Computed values

Crystal; Symmetry; Theory; Bulk modulus [GPa]
V8Ir; I4/mmm; DFT-PBEsol; 224